Zn impurity at the (21$\bar{3}$1) twin boundary of hcp Ru, solute coverage of one atom per 0.93 nm² by RPBE (remark: the same calculation in r2SCAN missed its lab check) → lowest segregation energy, referenced to a substitutional site in bulk Ru (negative values favour segregation) -0.62 eV
an antiparallel bilayer of CdCl2 on ZrSe2 sliding from AbC AcB to AbC BaC stacking, sites lettered from the bottom, anions in capitals, strained to a common lattice by optB86b-vdW (remark: not checked against measurements; sensitive to the choice of valence shells) → binding energy between the layers in the AbC AcB stacking 17.96 meV/Å², sliding barrier out of AbC AcB stacking 17.75 meV per unit cell, energy barrier per unit area for interlayer sliding away from AbC AcB stacking 1.433 meV/Å², sliding barrier out of AbC BaC stacking 8.48 meV per unit cell, ideal interlayer shear strength for sliding from AbC AcB stacking 302 MPa
an extra Au atom in amorphous La2O3, mean over cells' lowest sites by DD-PBE0 on r2SCAN geometries (remark: not checked against measurements; a learned potential made the glass) → (1+/1-) transition level above the valence band 3.09 eV
Al(CH$_3$)$_3$ on Rh(100) by rev-vdW-DF2 → shortest interfacial Al–Rh bond, adsorbate Al to surface Rh 2.39 Å, shortest interfacial C–Rh bond, adsorbate C to surface Rh 2.16 Å, longest intra-adsorbate Al-C bond length 2.31 Å
the reaction SiClI* → SiCl* + I* on Co/Si-terminated CoSi2(110) by r2SCAN+rVV10//rev-vdW-DF2 (remark: not checked against measurements) → energy change of the surface reaction, each species adsorbed on its own -0.90 eV
first intermediate in the aqueous cleavage of the Zr-O bond of Zr(OSiH3)2(OH)-OSiH3 (a cluster model of a silicate of Zr) by HF with H3O⁺, 3 further explicit waters, etchant at 1 mol/L, its parts already together, a path on which the metal first binds the new group; at this point: with the bond whole and a new group other than water on the metal by B3LYP-D4/C-PCM → length of the Zr–O bond to the leaving group 1.990 Å, Zr-F bond length (entering group) 2.364 Å, entering group–reaction centre–leaving group bond angle 77 degrees
cubic Mo$_3$Si (No. 223), B diffusing interstitially by r2SCAN+rVV10 + harmonic transition-state theory on rescaled r2SCAN geometries and vibrations (remark: not checked against measurements; most of the impurity would be trapped at vacancies, so a measured diffusivity would be lower) → log₁₀ D (D in m²/s) at 100 °C -11.5, log₁₀ D (D in m²/s) at 400 °C -9.4, log₁₀ D (D in m²/s) at 800 °C -8.5, activation energy for diffusion from the Arrhenius slope at 400 °C 0.33 eV, log10 of the diffusion pre-exponential factor D$_0$ (m²/s) at 400 °C -6.9
bare Cu(111), surface Cu atom (bonded to 9 Cu, and to O of the adsorbate; 0.1 Å above the adsorbate-free surface's top heavy atom; one of 2 alike) beside intact adsorbed Si(OMe)4, coverage 1.14 per nm² by r2SCAN ΔSCF on r2SCAN+rVV10 geometries (remark: its lab check passed, but had no case like this) → BE(Cu 2p3/2) relative to the Fermi edge with single-line experimental calibration 932.46 eV, E$_B$(Cu 2p3/2) − E$_B$(substrate Cu 2p3/2) -0.34 eV, ΔBE_initial(Cu 2p3/2) vs. substrate peak -0.40 eV, screening component of the substrate-referenced copper 2p3/2 binding-energy shift 0.06 eV
Zn-doped Σ3 (112)[1$\bar{1}$0] symmetric tilt grain boundary of fcc Ir, solute coverage of one atom per 0.72 nm² by RPBE (remark: only its sign in r2SCAN was checked against measurements) → Rice-Wang ΔW$_{sep}$ per solute, most favorable free-surface site on either side of the fracture (< 0 embrittling) -1.08 eV
polar orthorhombic (Pca21) ZrO2 with Nd on 6.25% of the cation sites and compensating vacancies on 1.56% of the O sites, (111) film at +2% biaxial strain, one quasi-random Zr30Nd2O63 cell, uniform polarization reversal through the tetragonal structure by r2SCAN+rVV10 (remark: the tetragonal structure is distorted) → mean anion shift relative to the cation sublattice 0.467 Å, path-averaged effective charge of an anion -1.96 e
θ-Al$_2$O$_3$, Hf$_{\mathrm{Al}}$–V$_{\mathrm{Al}}$ center, charge +1, spin 3/2, on the Al site with 4 O at a mean 1.77 Å and the Al site with 4 O at a mean 1.77 Å, about Cs symmetry, nucleus: O with 1 Al at 1.81 Å and 1 Hf at 1.98 Å, 2.92 Å from the atom with the most spin by HSE06 (remark: the ground state is unsure) → l = 1 component of the spin population in the atom's PAW sphere 0.592 electrons
monoclinic B$_4$C (No. 8), Au$_{\mathrm{i}}$ defect by r2SCAN (remark: the spin is unsure; a lower state may be missing) → number of unpaired electrons in the +2 charge state 1, number of unpaired electrons in the +1 charge state 0.0, number of unpaired electrons in the -1 charge state 0.0, number of unpaired electrons in the -2 charge state 1, number of unpaired electrons in the -3 charge state 0.0
Mo (No. 229), periodically ordered alloy containing 1 As_Mo per 16 Mo lattice sites, charge-neutral Mo$_{15}$As cell with Pm-3m symmetry by PBEsol → average cell edge a reduced to the host unit cell 3.125 Å
bare InP (110) surface, reaction H2O(g) → OH* + H* (dissociative adsorption; OH goes to the In atom and H to the P atom) at two top atoms that face each other across a trough (bare In and bare P), lateral cell size 1.47 nm² by r2SCAN+rVV10 (remark: its k-points omit Γ, so the gap may be too wide) → E$_{HOMO}$ − E$_{vac}$ of the slab before the reaction step -5.61 eV, vacuum-referenced LUMO level of the slab prior to the reaction -3.66 eV
SiO2 on 4H-SiC(1-100), O atom (bonded to 2 Si at 1.60 to 1.61 Å with an angle of 155°; 5.3 Å from the defect's centre; 6.1 Å into the amorphous SiO2 from the other interface) at an O vacancy (charge +1; spin moment 1 μB; 4.6 Å into the amorphous SiO2 from the interface) in a stack by HSE06 (remark: one small model of the interface; atoms move off their sites) → IAO atomic charge of oxygen in the electronic ground state -0.93 e
hexagonal GaN, Ca$_{\mathrm{Ga}}$–Li$_{\mathrm{i}}$ center, lowest formation energy configuration for each q by HSE06 (remark: not checked against measurements) → relaxation volume in charge state +1 with the Fermi level at the valence band maximum 14.7 Å^3, relaxation volume at charge +1, Fermi level at the bottom of the conduction band 20.8 Å^3, strain derivative of the defect formation energy, dE_f/dε, for biaxial tension in the (001) plane, q = +1, E$_F$ at the VBM -353 meV/%, strain derivative of the defect formation energy for uniaxial stress along [100] (tensile strain positive), charge state +1, E$_F$ at the VBM, minimum over defect orientations -129 meV/%, maximum strain derivative of the defect formation energy over orientations, uniaxial tension along [100], charge state +1, Fermi level at the VBM -100 meV/%
low-density amorphous InGaZnO$_4$ (mass density 5.53 g/cm³) containing an O_i defect, at a site where it rests at charge 0 as a peroxide ion, with O bonded to Zn at 2.00 Å, Ga at 2.05 Å, In at 2.38 Å, and O bonded to Zn at 1.97 Å, Zn at 2.11 Å by DD-PBE0 (remark: a learned potential made the glass; not checked against measurements, and a related check on crystals missed; a single hole may be bound too weakly; one site in one model; includes a lasting rearrangement of the glass) → (0/1-) acceptor level below the conduction band 1.47 eV, (1-/2-) double acceptor level below the conduction band 1.74 eV, (0/1-) acceptor level above the valence band 2.24 eV, (1-/2-) double acceptor level above the valence band 1.97 eV
zircon (ZrSiO$_4$), V$_{\mathrm{O}}$ defect, spin state with total moment 1 μB for defect charge +1 and 0 μB for defect charge 0 by HISS (remark: one charge is never the lowest (negative U); such barriers missed their lab check, and real ones can be far lower) → classical electron capture barrier at charge +1 from the configuration coordinate diagram 1.00 eV, Marcus electron-capture barrier, q = +1 0.79 eV, classical barrier for hole capture at charge state 0 (configuration-coordinate diagram) 0.96 eV, activation barrier for capture of a hole at charge 0, Marcus model 0.90 eV
reaction Al(N(CH3)2)2(acac)* → Al(N(CH3)2)2* + acac* on Al-terminated NiAl(100), acac: acetylacetonate by r2SCAN+rVV10//rev-vdW-DF2 (remark: the same calculation in rev-vdW-DF2 missed its lab check; DFT didn't follow the whole path) → forward activation barrier from the adsorbed reactant 1.31 eV, transition-state energy relative to the gas-phase reactant -3.15 eV
oxygen vacancy (V_O) in amorphous gallium zinc oxide with Ga:Zn = 1:5, sample #6, 150 atoms by r2SCAN (remark: a learned potential made the glass; not checked against measurements; corrected for the glass's own relaxation) → percolation threshold energy for long-range hopping above the most stable site, charge state +2 1.57 eV
hydroxylated m-HfO$_2$($\bar{1}$11) surface with 2.3 nm⁻² terminal and 2.3 nm⁻² bridging OH, reaction O-H* + NbF5 → O-NbF4* + HF (first ligand exchange), lateral cell size 1.31 nm² by RPBE//r2SCAN+rVV10 (remark: r2SCAN+rVV10 missed its lab check on barriers; other bonds change too) → transition-state energy above the adsorbed reactants 0.82 eV, overall kinetic barrier (largest E$_{later}$ − E$_{earlier}$ over all pairs of states, counting desorption) 0.82 eV
ZB GaAs, Ir$_{\mathrm{i}}$ defect, charge +2, spin 1/2, about Cs symmetry, nucleus: As with 4 Ga at 2.45 to 2.46 Å, 6.16 Å from the atom with the most spin, mean of 2 alike by HSE06 → ⁷⁵As nuclear quadrupole coupling constant 13.5 MHz, quadrupole asymmetry parameter 0.54, atomic spin population (Voronoi partitioning) 0.017 electrons, l = 0 projected spin population in the atom's PAW sphere 0.002 electrons, l = 1 component of the spin population in the atom's PAW sphere 0.009 electrons
homogeneous gas-phase protolytic reaction between WF$_3$I$_3$ and HI producing WF$_2$I$_4$ and HF by transition-state theory with Eckart tunneling on CCSD(T)//ωB97X-D3(BJ) (remark: the same calculation in ωB97M-V missed its lab check on rates; its basis overbinds saddles with such heavy atoms, so the barrier is probably too low) → log10 of the high-pressure-limit rate constant (cm³ molecule⁻¹ s⁻¹) at 100 °C -24.9, log10 of the high-pressure-limit rate constant (cm³ molecule⁻¹ s⁻¹) at 200 °C -22.7, log10 of the high-pressure-limit rate constant (cm³ molecule⁻¹ s⁻¹) at 300 °C -21.2, log10 of the high-pressure-limit rate constant (cm³ molecule⁻¹ s⁻¹) at 400 °C -20.1
wurtzite AlN, Ca$_{\mathrm{Al}}$–Mg$_{\mathrm{Al}}$ center, charge +1, spin 3/2, about Cs symmetry, nucleus: Al with 4 N at 1.86 to 1.91 Å, 3.91 Å from the atom with the most spin, mean of 2 alike by DD-PBE0 on HSE06 geometries (remark: a state with opposed spins is lower; the ground state is unsure) → e²qQ/h of ²⁷Al 6.71 MHz, atomic spin population (Voronoi partitioning) -0.004 electrons